Simulation summary

Compound	Case	Theory	2ξ from tanh fit of the wall profile [angstrom]
(11-20) 180° domain wall in R3c LiTaO3	Y domain wall, εxx = εyy = +3% with z along the polar axis	PBEsol	2.9